Simulation summary

formula	case	theory	remark	S–O(surf) bond length [Å]	S–Si(surf) bond length [Å]	height h above the top non-H atom of the adsorbate-free slab [Å]
α-SiO2(0001) (quartz) with 9.7 geminal Si–OH groups per nm²	S atom (bonded to O and Si of the surface) of reacted atomic S (turned into HOS (with OH from the slab, on Si)), areal coverage of 0.70 per square nanometer	r2SCAN+rVV10	other products may be lower	1.68	2.12	1.0